Calculated properties

- Y2Ir3ZnGe4 (space group P-4m2, tetragonal): r²SCAN worst-axis ρ0λ 42.2 ×10⁻¹⁶ Ω m²
- Zr3C2 (space group C2/m, monoclinic): r²SCAN shear modulus 110 GPa, Young modulus 269 GPa, Poisson's ratio 0.22, ρ_calc 6.28 g/cm3, bulk modulus (K) 162 GPa, universal elastic anisotropy index 0.11